{"compound": "ordered Hf0.5Zr0.5TiSi", "space_group": "Cm", "method": "HSE06", "electronic DOS in a window of about ±0.2 eV centered on the Fermi energy [states/eV per atom]": 0.345}
{"compound": "Al2 La1 Pt5", "space_group": "I4/mmm", "method": "PBEsol", "electronic DOS in a window of about ±0.2 eV centered on the Fermi energy [states/eV per atom]": 0.277, "shear modulus (VRH average) [GPa]": 51.33, "Hill-averaged Young's modulus [GPa]": 140.3, "single-crystal elastic constant C11 [GPa]": 247.8, "single-crystal elastic constant C12 [GPa]": 138.0, "single-crystal elastic constant C13 [GPa]": 145.7}
{"compound": "ordered LaP0.25As0.25Sb0.5", "space_group": "P2/m", "method": "PBEsol", "electronic DOS in a window of about ±0.2 eV centered on the Fermi energy [states/eV per atom]": 0.149}
{"compound": "Cu1 Hf3", "space_group": "P4/mmm", "method": "PBEsol", "electronic DOS in a window of about ±0.2 eV centered on the Fermi energy [states/eV per atom]": 0.821, "mean magnitude of the group velocity on the Fermi surface [10⁵ m/s]": 2.796, "shear modulus (VRH average) [GPa]": 53.86, "Hill-averaged Young's modulus [GPa]": 141.2, "single-crystal elastic constant C11 [GPa]": 202.5, "single-crystal elastic constant C12 [GPa]": 67.45}
{"compound": "Hf1 N1 V2", "space_group": "P4/nmm", "system": "at the lattice parameters of HfTa2N", "method": "r2SCAN+D3(BJ)", "remark": "doubtful", "electronic DOS in a window of about ±0.2 eV centered on the Fermi energy [states/eV per atom]": 0.542, "spin polarisation in the vicinity of the Fermi level [%]": -3.58, "maximum spin magnetic moment on a single atom [μB]": 1.865}
{"compound": "Rh1 Ta1 Zn2", "space_group": "P4mm", "method": "r2SCAN", "electronic DOS in a window of about ±0.2 eV centered on the Fermi energy [states/eV per atom]": 0.319, "mean magnitude of the group velocity on the Fermi surface [10⁵ m/s]": 3.049, "intraband plasma frequency ωp (isotropic average) [eV]": 2.737, "ωp (basal plane) [eV]": 2.642, "c-axis Drude plasma frequency [eV]": 2.920, "direction-averaged ρλ [10⁻¹⁶ Ω m²]": 30.75}
{"compound": "trigonal BaSi2", "system": "[0001]–[1-100] shear strain: +1.8%", "method": "HSE06", "electronic DOS in a window of about ±0.2 eV centered on the Fermi energy [states/eV per atom]": 0.203, "mean magnitude of the group velocity on the Fermi surface [10⁵ m/s]": 6.230, "E_strained − E_unstrained [meV/atom]": 1.345, "shear stress [GPa]": 0.936}
{"compound": "Pd1 Te1", "space_group": "Cmcm", "method": "HSE06", "electronic DOS in a window of about ±0.2 eV centered on the Fermi energy [states/eV per atom]": 0.324, "mean magnitude of the group velocity on the Fermi surface [10⁵ m/s]": 6.761}
{"compound": "Ag2 La1 Ni3", "space_group": "Cmmm", "method": "HSE06", "electronic DOS in a window of about ±0.2 eV centered on the Fermi energy [states/eV per atom]": 0.389}
{"compound": "Cu1 Ni1", "space_group": "Pmma", "method": "PBEsol", "electronic DOS in a window of about ±0.2 eV centered on the Fermi energy [states/eV per atom]": 1.285, "mean magnitude of the group velocity on the Fermi surface [10⁵ m/s]": 2.064}
{"compound": "Mg3 Nb2", "space_group": "R-3m", "method": "LDA", "electronic DOS in a window of about ±0.2 eV centered on the Fermi energy [states/eV per atom]": 0.748}
{"compound": "In1 Ti1 Zn1 Zr1", "space_group": "P4mm", "method": "PBEsol", "electronic DOS in a window of about ±0.2 eV centered on the Fermi energy [states/eV per atom]": 0.909, "mean magnitude of the group velocity on the Fermi surface [10⁵ m/s]": 2.570, "shear modulus (VRH average) [GPa]": 50.86, "Hill-averaged Young's modulus [GPa]": 132.2, "single-crystal elastic constant C11 [GPa]": 153.3, "single-crystal elastic constant C12 [GPa]": 87.00}
{"compound": "Al1 Lu2 Pt1", "space_group": "Amm2", "method": "HSE06", "electronic DOS in a window of about ±0.2 eV centered on the Fermi energy [states/eV per atom]": 0.703, "mean magnitude of the group velocity on the Fermi surface [10⁵ m/s]": 4.006}
{"compound": "CaRuAs", "space_group": "P-6m2", "method": "LDA", "electronic DOS in a window of about ±0.2 eV centered on the Fermi energy [states/eV per atom]": 0.894}
{"compound": "Fe2 Mn1 Si1", "space_group": "Fm-3m", "system": "(110) biaxial strain, ε = -0.8%", "method": "HSE06", "electronic DOS in a window of about ±0.2 eV centered on the Fermi energy [states/eV per atom]": 0.346, "spin polarisation in the vicinity of the Fermi level [%]": -27.35, "maximum spin magnetic moment on a single atom [μB]": 3.807}
{"compound": "Cu3 Sn4", "space_group": "C2/m", "system": "[100]–[010] shear strain: +3.38%", "method": "r2SCAN+D3(BJ)-ATM", "electronic DOS in a window of about ±0.2 eV centered on the Fermi energy [states/eV per atom]": 0.339, "E_strained − E_unstrained [meV/atom]": 2.422, "shear stress [GPa]": 1.129}
{"compound": "Ge2 Pb1 Sn3", "space_group": "I-4m2", "method": "r2SCAN+D3(BJ)", "electronic DOS in a window of about ±0.2 eV centered on the Fermi energy [states/eV per atom]": 0.080}
{"compound": "Hf1 In1 Se1", "space_group": "P4/nmm", "method": "SCAN", "electronic DOS in a window of about ±0.2 eV centered on the Fermi energy [states/eV per atom]": 0.376}
{"compound": "Ca1 S2 Y1", "space_group": "P6_3/mmc", "method": "PBEsol", "electronic DOS in a window of about ±0.2 eV centered on the Fermi energy [states/eV per atom]": 0.335, "shear modulus (VRH average) [GPa]": 47.31, "Hill-averaged Young's modulus [GPa]": 118.0, "single-crystal elastic constant C11 [GPa]": 133.8, "single-crystal elastic constant C12 [GPa]": 45.47, "single-crystal elastic constant C13 [GPa]": 50.36}
{"compound": "Hf1 Ni2 Si2", "space_group": "I4/mmm", "method": "r2SCAN", "electronic DOS in a window of about ±0.2 eV centered on the Fermi energy [states/eV per atom]": 0.495}
{"compound": "La1 Pd2 Y1", "space_group": "Fm-3m", "system": "at the lattice parameters of LaYAg2", "method": "r2SCAN", "electronic DOS in a window of about ±0.2 eV centered on the Fermi energy [states/eV per atom]": 0.684, "mean magnitude of the group velocity on the Fermi surface [10⁵ m/s]": 5.808, "intraband plasma frequency ωp (isotropic average) [eV]": 5.062, "direction-averaged ρλ [10⁻¹⁶ Ω m²]": 11.82}
{"compound": "AgCu2AsTe4", "space_group": "I-42m", "system": "+1.6% biaxial strain in the (001) plane", "method": "MS0", "electronic DOS in a window of about ±0.2 eV centered on the Fermi energy [states/eV per atom]": 0.210}
{"compound": "Ba1 La2 O2", "space_group": "I4/mmm", "system": "at the lattice parameters of BaY2O2", "method": "PBEsol", "electronic DOS in a window of about ±0.2 eV centered on the Fermi energy [states/eV per atom]": 1.139, "intraband plasma frequency ωp (isotropic average) [eV]": 2.128, "ωp (basal plane) [eV]": 2.310, "c-axis Drude plasma frequency [eV]": 1.707, "direction-averaged ρλ [10⁻¹⁶ Ω m²]": 21.93, "basal-plane resistivity scaling figure of merit (ρ0λ) [10⁻¹⁶ Ω m²]": 19.57}
{"compound": "L10 NiFe", "system": "+1.5% uniaxial deformation along [100]", "experiment": "unstrained Fe0.5Ni0.5 (alloy, Fm-3m): ordered moment = 2.6 μB (for Fe, neutron diffraction and magnetometry)", "method": "WC", "electronic DOS in a window of about ±0.2 eV centered on the Fermi energy [states/eV per atom]": 0.663, "spin polarisation in the vicinity of the Fermi level [%]": -45.59, "maximum spin magnetic moment on a single atom [μB]": 2.642}